orthorhombic Au1 Ni5 Zn6 (space group Pmmm, #47), Pd dopant on a Ni site (Pd_Ni) (next to 4 Ni and 8 Zn), 1 of 10 replaced / r2SCAN / density of electronic states g(E) within roughly 0.4 eV on either side of the Fermi level 0.317 states/eV per atom